Simulation summary

* TaCo2Al (Fm-3m), (110) surface, 6.2 Å film: HISS (remark: doubtful: it includes the strain energy of another functional's geometry) specific surface energy 2.81 J m-2
* Cu2Al3 (P-3m1), Zr substituting for Al (6-fold site), 1 in 27: r2SCAN (remark: doubtful) ΔE_sub 1.12 eV
* akimotoite (MgSiO3) (R-3), Cd substituting for Si, 1 in 8: HSE06 lattice parameter along the a axis 4.812 Å, c 13.62 Å, avg. dopant–NN distance (6 neighbors) 2.089 Å, ΔV_atom/V_atom 4.198 %
* La2GeMoO8 (#82), substitutional aluminum impurity at the germanium site (AlGe), 1 in 5: r2SCAN cell spin magnetic moment 1 μ_B, max. atomic spin moment m_s 0.194 μ_B
* ScTiAg4 (#123), (101) face, 12.8 Å film: PBEsol WF 4.40 eV
* PdNiIn2Bi (#156): PBEsol elastic stiffness c33 102.7 GPa, elastic stiffness c44 25.57 GPa, VRH Poisson's ratio 0.397, longitudinal sound speed in the polycrystalline material 3.450 km/s, speed of sound (shear waves, polycrystal) 1.427 km/s, Debye temperature (elastic) 176.5 K
* Hf3In4 (#127): PBEsol density of electronic states g(E) within roughly 0.4 eV on either side of the Fermi level 0.673 states/eV per atom
* LaCoNi (#187), neutral cobalt-on-nickel antisite (CoNi), 24-atom cell, from the pure elements: PBEsol defect formation energy 0.30 eV
* AlBAs2 (R3m): HISS calculated bandgap 1.61 eV
* AuSnBi2 (P4/nmm), Mn substituting for Bi (5-fold site), 1 in 16: r2SCAN density of electronic states g(E) within roughly 0.4 eV on either side of the Fermi level 0.511 states/eV per atom, spin polarisation near the Fermi level -2.08 %, cell spin magnetic moment 3.771 μ_B, max. atomic spin moment m_s 4.312 μ_B
* Hf2N2O (#11), (010) face, 3.4 Å film: HISS electron affinity χ 2.11 eV
* Nb2Cr3Mo (#166): PET-OMat-S (machine-learned potential) speed of sound (shear waves, polycrystal) 2.523 km/s, Debye temperature (elastic) 345.3 K